First-principles data

r2SCAN+rVV10 run on a-Si3N4 with 4.3 NH2/nm² and 4.3 NH/nm², reaction RuCpEt(CO)2 → RuC9H10O2* (in which the surface's Si-N bond parts; RuCpEt(CO)2 = dicarbonyl(cyclopentadienyl)(ethyl)ruthenium) at a full inhibitor layer of acetic acid (bound by AcOH + NH2* → C2H3O2* + NH3; 4.3 per nm²), less one molecule per cell,, surface cell area 1.16 nm² (remark: one patch of a glass that a learned potential made; the slab has a lower form) finished: reacting O-Si distance at the transition state = 2.23 Å, reacting C-N distance at the transition state = 1.50 Å, reacting Si-N distance at the transition state = 1.91 Å
r2SCAN+rVV10 run on SiO2 (amorphous, dried, strained exposed Si, 1.4 free OH/nm²), reaction MoO2Cl2 → MoO2Cl2* (in which the surface's O-Si bond parts) at a full inhibitor layer of aniline (bound by aniline → C6H6N* + H*; 1.4 per nm²), less one molecule per cell,, surface cell area 1.45 nm² (remark: an unconfirmed saddle; one patch of a glass that a learned potential made; the slab has a lower form) finished: shorter of the two O-Si distances involved in the reaction at the transition state = 1.67 Å, longer forming-or-breaking O-Si distance at the TS = 2.59 Å, reacting Mo-O distance at the transition state = 3.63 Å